Crystal, Symmetry, Method, Alloy formation enthalpy from the C2/m parent compounds Ba₅SnS₆ and Sr₅SnS₆ [meV atom⁻¹]
monoclinic Ba₂Sr₃SnS₆, C2, HSE06, 8.873